Simulation summary

Within HSE06@PBE, a sheet of Bi2BrICl4 (biaxially strained in plane by +0.5%) (remark: doubtful) is found to have an EA of 3.97 eV.

Pt2NiCu3 (space group P-3m1) ((0001) in-plane biaxial strain of -2%) was studied in DFT-PBE, where its ε⊥ (normal to the (0001) plane) equals 1.696 %.